Calculated properties

At the BEEF-vdW level, Pt3Ni4 in Immm, #71 shows a net magnetic moment μ of 0.6 μB/atom.
According to r2SCAN, RhCo in P4/mmm has a net magnetic moment μ of 1.5 μB/atom.
According to OFR2, HfFe2Al in Immm has a net magnetic moment μ of 0.2 μB/atom.
At the PBEsol level, Ti2V2W3(10-11) in R-3m, #166 (7.5 Å thick layer) shows a net magnetic moment μ of 0.3 μB/atom.